First-principles data

| formula | method | smallest bond length between C of the adsorbate and Mo of the surface [angstrom] | smallest bond length between H of the adsorbate and Mo of the surface [angstrom] | smallest bond length between O of the adsorbate and Mo of the surface [angstrom] | r(C–H) within the adsorbate [angstrom] | longest carbon-carbon bond length in the adsorbate [angstrom] | r(C–O) within the adsorbate [angstrom] |
|---|---|---|---|---|---|---|---|
| CH3CH2C(O)CHCHCHCH/Mo(110) | rev-vdW-DF2 | 2.16 | 2.08 | 2.20 | 1.14 | 1.53 | 1.45 |